{"compound": "NaMg5Ni2O8", "space_group": "Immm", "method": "r2SCAN+U", "formation energy [eV per atom]": -2.38}
{"compound": "Sr2CoPdO4 (strontium cobalt palladium oxide)", "space_group": "P4/mmm", "method": "r2SCAN+U", "formation energy [eV per atom]": -1.76}
{"compound": "intermetallic Ni2Au", "space_group": "Fd-3m", "method": "r²SCAN", "formation energy [eV per atom]": 0.14}
{"compound": "In2Se3 (indium selenide)", "space_group": "Cm", "observed": "In2Se3 (phase not stated): formation enthalpy = -82 kcal/mol (298 K)", "method": "r2SCAN+rVV10", "formation energy [eV per atom]": -0.67}
{"compound": "LuIrO4 (lutetium iridium oxide)", "space_group": "P21/c", "method": "r²SCAN", "formation energy [eV per atom]": -2.02}
{"compound": "AuAl2TiS5 (gold aluminum titanium sulfide)", "space_group": "P21/m", "method": "r2SCAN+rVV10", "formation energy [eV per atom]": -1.16}
{"compound": "KNbF6 (potassium niobium fluoride)", "space_group": "Fm-3m", "method": "r²SCAN", "formation energy [eV per atom]": -3.39}
{"compound": "CaNiO2 (calcium nickel oxide)", "space_group": "Pmmn", "method": "r2SCAN+U", "formation energy [eV per atom]": -2.14}
{"compound": "Mn2SnGe (manganese tin germanide)", "space_group": "Imm2", "method": "r²SCAN", "formation energy [eV per atom]": -0.07}
{"compound": "MgNiCoO4 (magnesium nickel cobalt oxide)", "space_group": "Imma", "method": "r2SCAN+U", "formation energy [eV per atom]": -1.65}
{"compound": "SrTi3O4 (strontium titanium oxide)", "space_group": "P-3m1", "method": "r2SCAN+U", "formation energy [eV per atom]": -2.52}
{"compound": "Tl2MoSe4 (thallium molybdenum selenide)", "space_group": "C2", "method": "r²SCAN", "formation energy [eV per atom]": -0.50}
{"compound": "Co2Sn2Ge (cobalt tin germanide)", "space_group": "P6/mmm", "system": "no spin", "method": "r²SCAN", "formation energy [eV per atom]": 0.02}
{"compound": "CuSeS3", "space_group": "P21", "method": "r2SCAN+rVV10", "formation energy [eV per atom]": -0.10}
{"compound": "BiGaO2", "space_group": "P63/mmc", "method": "r2SCAN+rVV10", "formation energy [eV per atom]": -1.35}
{"compound": "Mg4InPSe4", "space_group": "Pmn21", "method": "r2SCAN+rVV10", "formation energy [eV per atom]": -1.22}
{"compound": "NaSrBe2Ni6ScAl13O36", "space_group": "Pm", "method": "r²SCAN", "formation energy [eV per atom]": -2.57}
{"compound": "MnPdGe2 (manganese palladium germanide)", "space_group": "P21/m", "method": "r²SCAN", "formation energy [eV per atom]": -0.24}
{"compound": "Ti3AlP4 (titanium aluminum phosphide)", "space_group": "R-3m", "method": "r2SCAN+rVV10", "formation energy [eV per atom]": -1.01}
{"compound": "FeSb3O6", "space_group": "P21/c", "method": "r2SCAN+U+rVV10", "formation energy [eV per atom]": -1.52}
{"compound": "BaBe2N2 (barium beryllium nitride)", "space_group": "I4/mcm", "method": "SCAN", "formation energy [eV per atom]": -1.18}
{"compound": "CuV8O20 (copper vanadium oxide)", "space_group": "Amm2", "method": "r²SCAN", "formation energy [eV per atom]": -2.39}
{"compound": "CrReO4 (chromium rhenium oxide)", "space_group": "P-1", "method": "r2SCAN+U", "formation energy [eV per atom]": -2.02}
{"compound": "HfFeZn2", "space_group": "P3m1", "method": "r²SCAN", "formation energy [eV per atom]": -0.17}